[drift-diffusion with capture rates from HSE06-corrected PBE levels and PBE couplings] O impurity in 4-µm-thick silicon with a doping concentration of 5 × 10¹⁴ cm⁻³: log₁₀ Jd = -18.5 A/cm²